First-principles data

When monoclinic (P21/c) ZrO2 with La on 3.12% of the cation sites, Al on 3.12% of the cation sites and compensating vacancies on 1.56% of the O sites (stress-free, one quasi-random Zr30LaAlO63 cell) is calculated with r²SCAN (remark: not checked against measurements), the mean optical permittivity is 4.79.
We ran LDA on tetragonal (P42/nmc) ZrO2 with N on 3.12% of the anion sites and H on 3.12% of the anion sites (stress-free, Zr32O60N2H2 cell) (remark: not checked against measurements) and found that its mean optical permittivity is 5.81.
When the reaction MoO2Cl2 → MoO2Cl* + Cl* at a full inhibitor layer of ethanethiol (bound by EtSH → C2H5S* + ½ H2; 5.0 per nm²) on clean TiN(100) surface (cell footprint 1.78 nm², gas pressure set to 10 Pa) is calculated with transition-state theory on rev-vdW-DF2//r2SCAN+rVV10 (remark: not checked against measurements; from a constrained structure, not a true saddle; other bonds change too; the product can fall back, so it assumes a further step that takes 1 s; with estimated vibrations), the log10 of the net rate per site in s⁻¹, ignoring competing reactions (250 °C) is -0.9, the log10 of the net rate per site in s⁻¹, ignoring competing reactions (400 °C) is -3.9 and the log10 of the net rate per site in s⁻¹, ignoring competing reactions (550 °C) is -5.7.
We ran r2SCAN on HSE06 geometries on the V(O)-C(O) complex in monoclinic HfZrO4 (Pc) (polar orthorhombic phase, Hf and Zr in alternate (001) planes, charge +1, spin 1/2, on the O site with 2 Hf and 2 Zr at a mean 2.19 Å and the O site with 2 Hf and 2 Zr at a mean 2.19 Å, about C1 symmetry, nucleus: Zr with 6 O at 2.06 to 2.28 Å and 1 C at 2.32 Å, 2.32 Å from the atom with the most spin) (remark: this charge is never the stable one) and found that its quadrupole coupling eQVzz/h of ⁹¹Zr is -14.4 MHz and its net spin on the atom (in its Voronoi cell) is 0.050 electrons.
When a Ga atom (bonded to 5 O; 3.12 Å from the defect) at interstitial H (charge -1; as a hydroxyl; nearest metals In at 2.6 Å, Zn at 2.6 Å, Ga at 2.7 Å, In at 2.7 Å and In at 2.7 Å) in amorphous-phase InGaZnO4 is calculated with r²SCAN (remark: not checked against measurements; a learned potential made the glass; metals trap two of the electrons, and in HSE06 such forms are almost never as stable as charge +1; without the cell's charged background, about 0.2 eV higher per unit of positive charge; with the core hole its sign may differ), the initial-state Ga 1s binding-energy shift (relative to its element's mean in the defect-free film) is -0.36 eV and the initial-state Ga 1s binding-energy shift (relative to the same atom without the defect) is 0.17 eV.
We ran r2SCAN-D4//ωB97X-D3(BJ) on the gas-phase dissociation FeCp(SiH3)(CO)2 → FeCp(CO)2 + SiH3 (remark: not checked against measurements; the double hybrid and the other functionals disagree) and found that its bond dissociation energy at 0 K is 2.51 eV.
When chlorine segregated at the Ir(111)∥N-terminated wz-AlN(000-1) coincidence interface (solute coverage 1 atom per 0.77 nm², 4:3 coincidence cell, 30° rotation, AlN strained 1% and 1%) is calculated with r²SCAN (remark: this method missed its lab check; an idealized interface, with no sites tried inside the AlN; includes a transfer of charge that parted faces wouldn't have), the Rice-Wang change in the work of separation per solute atom (negative if embrittling) (solute on the AlN fracture surface) is -2.87 eV and the change in the work of separation per area (solute on the AlN fracture surface) is -0.60 J/m².
When the gas-phase reaction SiMe3(NHSiMe3) + NH3 → SiMe3(NH2) + SiMe3(NH2) is calculated with transition-state theory on PBE0-D3(BJ) (remark: not checked against measurements; the barrier from the reactants' complex may be much higher), the log10 of the rate per molecule in s⁻¹ under 100 Pa of the co-reactant (200 °C) is -15.5, the log10 of the rate per molecule in s⁻¹ under 100 Pa of the co-reactant (300 °C) is -12.5 and the log10 of the rate per molecule in s⁻¹ under 100 Pa of the co-reactant (400 °C) is -10.3.
When the N(O)-F(O) complex in monoclinic HfO2 (P21/c) (charge +1, spin 1/2, on the O site with 3 Hf at a mean 2.08 Å and the O site with 3 Hf at a mean 2.08 Å, about C1 symmetry, nucleus: Hf with 5 O at 2.06 to 2.19 Å, 1 N at 2.10 Å and 1 F at 2.17 Å, 2.1 Å from the atom with the most spin) is calculated with HSE06 (remark: this charge is never the stable one), the net spin on the atom (in its Voronoi cell) is 0.011 electrons, the net s spin on the atom (in its PAW sphere) is -0.001 electrons, the net p spin on the atom (in its PAW sphere) is 0.001 electrons and the net d spin on the atom (in its PAW sphere) is 0.005 electrons.
When gaseous RuMeF3 (name: trifluoro(methyl)ruthenium) is calculated with r2SCAN-D4//ωB97X-D3(BJ) (remark: a ground state's spin is unsure), the electronic energy of the singlet relative to the triplet is 0.28 eV.
When anatase-type TiO2 with Ge occupying 1 of the Ti sites in 16 formula units (cell relaxed at zero pressure) is calculated with HSE06 on r2SCAN+rVV10 geometries (remark: the same calculation in r2SCAN+rVV10 missed its lab check; these methods wrongly put other TiO2 phases below rutile), the energy relative to the rutile phase is -77.8 meV per formula unit.
When PbPt2O4 (P-1) (r2SCAN structure, axes a < b < c) is calculated with HSE06 + Boltzmann transport with a constant mean free path (remark: the same calculation in r2SCAN missed its lab check; so anisotropic that a polycrystal's value can lie far from the mean), the ordinary weak-field Hall coefficient at 295 K (negative if electron-like) (averaged over directions) is 1.02 ×10⁻¹⁰ m³/C.
We ran r²SCAN on V_O defect in the interface region of SiO2 on GaN(1-100) (0.7 Å from interface 2 in a-SiO2, coordinated by 1 Ga and 1 Si) (remark: one site in one model; not converged with the cell's size; the same calculation in HSE06 missed its lab check) and found that its transition level above valence band of GaN (+2/0) is 0.92 eV.
When CH3CHCH2/Co(0001) is calculated with optB88-vdW//rev-vdW-DF2 (remark: the same calculation in rev-vdW-DF2 missed its lab check), the adsorption energy (negative if bound) is -1.06 eV and the formation energy (against CH4(g) and H2(g)) is 1.74 eV.
When tricarbonyl(2,3-dimethylbutadiene)ruthenium adsorbed on bare RuO2(110) (not dissociated, surface concentration 0.85E14 cm-2) is calculated with r2SCAN+rVV10 (remark: this method missed its lab check; the slab's magnetism is unchecked; the slab's magnetism is probably much exaggerated), the adsorption energy (negative if bound) is -2.54 eV.
We ran HSE06 on the C(i)-C(i) complex in Si (charge -1, spin 1/2, about Cs symmetry, nucleus: Si with 1 C at 1.79 Å and 3 Si at 2.33 to 2.38 Å, 1.79 Å from the atom with the most spin) (remark: the isotropic part lacks core polarization) and found that its principal ²⁹Si hyperfine value (smallest in size) is 31.4 MHz, its principal ²⁹Si hyperfine value (middle in size) is 31.9 MHz and its principal ²⁹Si hyperfine value (largest in size) is 33.9 MHz.